formula, space group, case, functional, work function φ [eV]
InPtMg, -, "film, in (110) orientation,, film thickness ~11 Å", PBEsol, 4.09
rhombohedral Sc₂SbTe (112̄0), R3̄m, thickness t = 8.2 Å, r2SCAN+SOC, 3.69